| Formula | Space group | System | Functional | Result |
|---|---|---|---|---|
| delafossite CoPdO2 | R-3m | biaxially strained by +1.2% in the (0001) plane | r²SCAN | lattice strain perpendicular to the (0001) planes -0.555 % |
| platinum indium carbide Pt3InC | Pm-3m | - | SevenNet-l3i5 (machine-learned potential) | E_f 0.21 eV/atom |